Simulation summary

* gas-phase ion-pair dissociation e⁻ + Si(O)H → SiH⁺ + O⁻ + e⁻: CCSD(T)//ωB97X-D3(BJ) (remark: not checked against measurements) thermochemical threshold energy at 0 K 12.49 eV
* gas-phase dissociative electron attachment e⁻ + PO(OMe) → P(OMe)⁻ + O: r²SCAN-D4//ωB97X-D3(BJ) (remark: not checked against measurements) thermochemical threshold energy at 0 K 6.39 eV
* the gas-phase dissociative ionization e⁻ + PdH → Pd + H⁺ + 2 e⁻: ωB97M-V//ωB97X-D3(BJ) (remark: not checked against measurements) thermochemical threshold energy at 0 K 15.59 eV
* gas-phase dissociative ionization e⁻ + InEt(hmds) → In(hmds) + C2H5⁺ + 2 e⁻, hmds: bis(trimethylsilyl)amido: ωB97M-V//ωB97X-D3(BJ) (remark: not checked against measurements) thermochemical threshold energy at 0 K 8.55 eV